Calculated properties

r2SCAN+D3(BJ) gives t-Se (remark: doubtful: it includes the strain energy of another functional's geometry) an energy relative to the P3121 structure of -0.06 meV/atom.